First-principles data

hydroxylated wurtzite ZnO(0001), with 5.6 bridging OH per nm², reaction O-GaCl2* + H2O → O-GaCl(OH)* + HCl (co-reactant's ligand exchange; following O-H* + GaCl3 → O-GaCl2* + HCl; the grafted Ga is bonded to one O and one OH of the surface), 1.08 nm² cell | r²SCAN+rVV10 (remark: the polar slab has an unscreened field; the reference surface relaxed to a lower form) | length of the new Ga-O bond in the product: 1.83 Å | length of the new H-O bond in the product: 0.96 Å